Calculated properties

LiTl2SnBr5 (Cmc21) by r2SCAN+rVV10 => electric field gradient (EFG) Vzz at lithium nuclei 0.059 ×10²¹ V/m², ηQ(Li) 0.41, magnitude of e²qQ/h at the Li site 0.057 MHz, maximum lithium nuclear quadrupole resonance (NQR) frequency 0.029 MHz, electric field gradient (EFG) Vzz at tin nuclei -6.81 ×10²¹ V/m², ηQ(Sn) 0.34
Y6Ni2Ir (Immm) by DFT (r2SCAN) => interband ε2 at 0.5 eV 72, interband ε2 at 0.75 eV 42, interband ε2 at 1 eV 25, interband ε2 at 1.25 eV 23, interband ε2 at 1.5 eV 25, interband ε2 at 2 eV 22
Sr5Ag (P4/mmm) by DFT (r2SCAN) => NN Sr–Ag separation 3.42 Å, shortest Sr–Sr bond length 3.72 Å
Sr2Ag2Ga (C2/m) by DFT (r2SCAN) => mean Bader basin volume V_Bader of Sr 22.2 Å^3, mean Bader basin volume V_Bader of Ag 34.1 Å^3, mean Bader basin volume V_Bader of Ga 25.6 Å^3
CaVP2O7 (P-1) by r2SCAN+U => elastic stiffness constant C24 -1.6 GPa, elastic stiffness constant C25 -0.6 GPa, elastic stiffness constant C26 13.3 GPa, elastic stiffness constant C34 -13.3 GPa, elastic stiffness constant C35 -3.5 GPa, elastic stiffness constant C36 -15.7 GPa
Fr3H2Br (P-3m1) by r2SCAN+rVV10 => average volume per atom 38.2 A^3/atom
Ca3Al2Si4 (C2/m) by DFT (r2SCAN) => calculated energy band gap 0.00 eV
Sr2MgSnO5 (Cmc21) by DFT (r2SCAN) => effective mass of electrons along the crystallographic a axis 0.32 m₀, me*[010] 0.37 m₀, electron effective mass along c 0.44 m₀
C6H15CdN9O3 (Cc) by r2SCAN + spin-orbit coupling => valence-band spin splitting 0.00 meV, magnitude of the conduction-band spin splitting 2 meV
Mg3Co2P2 (Cmcm) by DFT (r2SCAN) => formation energy per atom -0.49 eV atom⁻¹
RhPdAs (P4/nmm) by DFT (r2SCAN) => bulk modulus 166 GPa
Ti3TaAl2C2 (P3m1) by DFT (r2SCAN) => plasma frequency 3.21 eV, root-mean-square Fermi velocity 4.07 ×10⁵ m/s, ρλ 21.1 ×10⁻¹⁶ Ω m², smallest principal plasma frequency 2.17 eV, maximum Drude plasma frequency 3.62 eV, ρ × λ (best axis) 17.0 ×10⁻¹⁶ Ω m²